{"formula": "Br/Si(100)-(2×1) (two Br per dimer, one on each atom)", "case": "one impact of a neutral 25 eV Ar atom, incident along the normal, on a line that passes 0.93 Å from Br 2.1 Å above the top and 0.70 Å from Si at the top, slab at 0 K, depths below the host's highest atom, negative above it", "xc": "r²SCAN molecular dynamics", "remark": "one trajectory, not a mean", "instantaneous separation r between the projectile and its nearest neighbour at 1.2 fs [Å]": 3.84, "instantaneous separation r between the projectile and its nearest neighbour at 7.1 fs [Å]": 3.21, "instantaneous separation r between the projectile and its nearest neighbour at 13 fs [Å]": 2.60, "instantaneous separation r between the projectile and its nearest neighbour at 19.2 fs [Å]": 2.03, "instantaneous separation r between the projectile and its nearest neighbour at 26.8 fs [Å]": 1.70, "instantaneous separation r between the projectile and its nearest neighbour at 28.6 fs [Å]": 1.73}
{"formula": "pristine platinum (111) surface", "case": "one impact of a neutral 6.8 eV Xe atom, 30° off normal, 0 K slab, initial line of flight 1.73 and 1.21 Å from two Pt atoms of the top layer, depth z positive into the slab from the outermost host atom", "xc": "r²SCAN molecular dynamics", "remark": "one trajectory, not a mean", "instantaneous separation r between the projectile and its nearest neighbour at 1.3 fs [Å]": 4.47, "instantaneous separation r between the projectile and its nearest neighbour at 24 fs [Å]": 3.91, "instantaneous separation r between the projectile and its nearest neighbour at 44.4 fs [Å]": 3.46, "instantaneous separation r between the projectile and its nearest neighbour at 65 fs [Å]": 2.95, "instantaneous separation r between the projectile and its nearest neighbour at 86.6 fs [Å]": 2.48, "instantaneous separation r between the projectile and its nearest neighbour at 113.4 fs [Å]": 2.22}